Simulation summary

diffusion of the pair of substitutional B and a vacancy on Si sites along the (113) twin boundary in C54 TiSi2, with a the shortest axis and c the longest by RPBE (remark: not checked against measurements) -> segregation energy relative to the same defect in bulk TiSi2 (negative = favourable) -2.69 eV